| Compound | Space group | Method | Heat of formation [eV per atom] |
|---|---|---|---|
| BaGe5 | P6/mmm | GGA-PBEsol | -0.24 |